Y3PdZn3Ge2 (P-62m); PET-OMat-S (machine-learned potential); mean atomic volume 20 Å3/atom
Ge₂Mg₂S₃Te (Cm, No. 8); HSE06 hybrid DFT; mean atomic volume 22 Å3/atom
Tl₂HSBr (P2₁/m, No. 11); DFT (PBEsol); mean atomic volume 25 Å3/atom
In₆AlGa₃P₂As₈ (C2, No. 5); HSE06 hybrid DFT; mean atomic volume 26 Å3/atom